First-principles data

Crystal	Space group	Case	Method	Remark	Result
6-atom Ag nucleus on H-terminated Si(111) (1 H per top Si)	-	most stable structure located, not reacted with the substrate	HSE06+D3(BJ)//r2SCAN+rVV10	the same calculation in r2SCAN+rVV10 missed its lab check; a larger cell may hold a lower, longer shape; rests on an intact structure that is metastable against reacting with the surface	per-atom dissociation energy of the supported cluster into isolated adatoms 1.14 eV; cluster binding energy per atom with respect to atoms in vacuum (> 0 if bound) 1.68 eV; fragmentation energy into adsorbed clusters of 4 and 2 atoms 1.92 eV
amorphous InGaZnO4 (cooled at 3 K/ps)	-	O atom (of a hydroxyl; neighbours Zn at 2.05 Å (which has 5 O), Zn at 2.08 Å (5 O), In at 2.34 Å (5 O); H at 0.973 Å; 0.97 Å from the defect) at interstitial H (charge +1; as a hydroxyl; nearest metals Zn at 2.5 Å, Zn at 2.6 Å, In at 2.7 Å, Zn at 2.9 Å and Zn at 3.0 Å)	HSE06 on r2SCAN geometries	such values missed their lab check; a learned potential made the glass	C_Q (e²qQ/h) of ¹⁷O -6.48 MHz; ηQ 0.56
SiO₂ (amorphous, Si-CH₃ coverage 4.1 nm⁻²)	-	C atom (in a molecule with no bond to the surface; bonded to 3 H and C; one of 4 alike) of intact adsorbed Si(OEt)4, θ = 0.69 nm⁻²	r2SCAN ΔSCF on r2SCAN+rVV10 geometries	not checked against measurements; one small patch, and a learned potential made the glass	core-level C 1s binding-energy shift (relative to C bonded to 3 H and C in gaseous Si(OEt)4) -1.12 eV; initial-state part of the C 1s shift (relative to C bonded to 3 H and C in gaseous Si(OEt)4) -0.24 eV; final-state (screening) part of the C 1s shift (relative to C bonded to 3 H and C in gaseous Si(OEt)4) -0.88 eV
clean (0001) facet of Co	-	reaction Ru(tmm)(CO)3 → C7H5O3Ru* + H* (by C-H scission; Ru(tmm)(CO)3 = tricarbonyl(trimethylenemethane)ruthenium) at a full inhibitor layer of (dimethylamino)trimethylsilane (bound by SiMe3(NMe2) → SiC5H14N* + ½ H2; 2.0 per nm²), slab cell with a surface area of 1.47 nm²	r2SCAN+rVV10	the inhibitors move aside, over an unknown barrier	Bader charge of the reacting Co atom at the transition state 0.07 e; Bader charge of the reacting C atom at the transition state -0.45 e; Bader charge of the reacting H atom at the transition state -0.12 e
a-InGaZnO (In:Ga:Zn = 1:3:6)	-	Zn atom (bonded to 4 O; 3.25 Å from the defect) at an O vacancy holding one H (charge +1; as H on metal; the missing O was bonded to 2 In, 1 Ga and 1 Zn; nearest metals In at 1.8 Å, Zn at 2.2 Å, Ga at 2.2 Å, In at 2.5 Å and Zn at 3.4 Å)	HSE06 on r2SCAN geometries	such values missed their lab check; a learned potential made the glass; includes a lasting rearrangement of the glass	C_Q (e²qQ/h) of ⁶⁷Zn 23.0 MHz
hydroxylated β-Ga₂O₃(010) (starting terminal/bridging OH = 5.8/5.8 nm⁻²) with Br substituting for OH at a coverage of 11.6 Br nm⁻²	-	removal of one surface atom as GaBr3(g), A = 1.37 nm² per surface cell	RPBE//r2SCAN+rVV10	not checked against measurements; a rebuilt layer, which a real surface needn't reach; an upper bound	energy of removal at the most favourable site found, using surface ligands where any are needed -0.38 eV
a-HfO₂ with a surface OH coverage of 6.7 per nm²	-	reaction O-H* + Ru(EtCp)2 → O-Ru(EtCp)* + EtCpH (Ru(EtCp)2 = bis(ethylcyclopentadienyl)ruthenium) at a full inhibitor layer of trimethoxy(propyl)silane (bound by Si(nPr)(OMe)3 + H* → SiC5H13O2* + CH4O; 2.5 per nm²), slab cell with a surface area of 1.19 nm²	HSE06-D3(BJ)//r2SCAN+rVV10	not checked against measurements; from a constrained structure, not a true saddle; one patch of a glass that a learned potential made	ΔETS (vs. separated reactants) 4.31 eV; ETS − EIS, with the adsorbed state as initial state (IS) 5.05 eV; change in transition-state energy due to the inhibitor (inhibited − uninhibited, most favorable site on each) 3.58 eV
cubic Y₂O₃	Ia3̄	Hᵢ, charge 0, spin 1/2, about C3 symmetry, nucleus: Y with 6 O at 2.25 to 2.33 Å, 4.43 Å from the atom with the most spin, mean of 3 alike	DD-PBE0 on HSE06 geometries	this charge is never the stable one	spin density integrated over the atom's Voronoi cell 0.001 electrons
Se-doped SnO₂ (P42/mnm, 2.08% of O sites substituted, 1.1×10²¹ cm⁻³)	-	periodic array of neutral dopants, at the undoped r2SCAN lattice, site symmetry m	r2SCAN	not checked against measurements; another form is close in energy, and other methods may prefer it	lattice strain parallel to c on releasing the cell constraint 0.424 %; in-plane lattice strain (⊥ c) on relaxing the cell 0.756 %; linear lattice dilation per unit dopant density 5.62 Å^3; calculated strain-induced band-gap shift (dopant lattice strain only) -0.216 eV
metathesis reaction BCl₃ + SiH₃N(CH₃)₂ → BCl₂N(CH₃)₂ + SiH₃Cl in the gas phase	-	-	transition-state theory with Eckart tunneling on PW6B95-D3(BJ)//ωB97X-D3(BJ)	not checked against measurements; overstated, as the saddle lies below the reactants	base-10 logarithm of the limiting high-pressure rate constant k∞ in cm³ molecule⁻¹ s⁻¹ at 100 °C -12.8; base-10 logarithm of the limiting high-pressure rate constant k∞ in cm³ molecule⁻¹ s⁻¹ at 200 °C -13.4; base-10 logarithm of the limiting high-pressure rate constant k∞ in cm³ molecule⁻¹ s⁻¹ at 300 °C -13.7; base-10 logarithm of the limiting high-pressure rate constant k∞ in cm³ molecule⁻¹ s⁻¹ at 400 °C -13.9
bare Mo(110)	-	surface Mo atom (bonded to 10 Mo, and to 2 Cl of the adsorbate; 0.1 Å above the adsorbate-free surface's top heavy atom) beside the adsorbed product of the step MoCl3* → MoCl2* + Cl* (earlier: MoCl5 dissociates at its bond to Cl, then the fragment gives Cl to the face), coverage 0.89 per nm²	r2SCAN+rVV10	the product may have lower forms	shortest Mo–Mo bond length 2.70 Å; longest Mo–Mo bond 3.18 Å; minimum Mo–Cl bond distance to the adsorbed species 2.59 Å; d_max(Mo–Cl_ads) 2.62 Å
the reaction Ru(CH3CH(CH2)CH3)Cl(CO)3* + H* → RuCl(CO)3* + CH3CH(CH3)CH3* on Al-terminated RuAl(100)	-	-	optB88-vdW//rev-vdW-DF2	this method puts whole depositions too far uphill	reaction energy relative to isolated adsorbed species, without coadsorbate interactions -0.75 eV